Task: estimate the r2SCAN result for a copper atom occupying a nickel lattice site in SrNi₂F₆ (P-31m, trigonal) (on 1 of 6 sublattice sites).
Answer: computed widest gap near the Fermi level 2.026 eV and computed gap between filled and empty levels 1.187 eV

Task: estimate the TM result for Zn₂Cu₃NiSe₈ (Imm2, orthorhombic).
Answer: density of states within about 0.4 eV of the Fermi level 0.753 states/eV per atom

Q: What does r2SCAN give for Cu₂SnS₂Se (Cmc2₁, orthorhombic)?
A: The computed band gap is 0.00 eV.

Q: What does PBEsol give for the (110) surface of PaCl4 (I41/amd) (11.7 Å film)?
A: The mean distance to the nearest neighbour is 2.619 Å, the distance between the film's outermost nuclei is 11.88 Å and the shortest distance between two atoms is 2.490 Å.